Simulation summary

Compound; Symmetry; Method; Calculated Eg^dir [eV]
BiAs3O6; P4332; HSE06; 4.38